hexagonal MoS₂ (0001)/tetragonal Si₃Ge (112) [diamond structure (110)] heterojunction by r2SCAN+rVV10 with HSE06 band edges -> valence band offset Ev(MoS₂) − Ev(Si₃Ge) -0.266 eV, conduction band offset Ec(MoS₂) − Ec(Si₃Ge) 0.355 eV
Fd-3m ZnGa2O4(110) on Pn-3m Cu2O(110) by r2SCAN+rVV10 -> work per unit area to separate the interface into two free surfaces 1.15 J m⁻², minimum interfacial distance 1.88 Å, interfacial dipole shift 0.0133 eV
cubic BaSnO₃ (100)/orthorhombic Sr₂Ta₂O₇ (010) heterojunction, lattice match 2 by r2SCAN+rVV10 with HSE06 band edges -> valence band offset Ev(BaSnO₃) − Ev(Sr₂Ta₂O₇) 1.16 eV, conduction band offset Ec(BaSnO₃) − Ec(Sr₂Ta₂O₇) -0.613 eV
Fm-3m Pt(111) on R-3c Al2O3(11-23), fit 2 by r2SCAN+rVV10 with HSE06 band edges (remark: this method failed a lab check: a barrier's change between two metals on one substrate) -> ΦBn 4.91 eV, ΦBp 3.28 eV